First-principles data

compound, symmetry, theory, remark, excess enthalpy over a mechanical mixture of Cm Cu2CdGeSeTe3 and Cm Cu2CdGeSTe3 [meV atom⁻¹]
Cu4Cd2Ge2SeSTe6, Cm, DFT-LDA, doubtful: it includes the strain energy of another functional's geometry, 0.190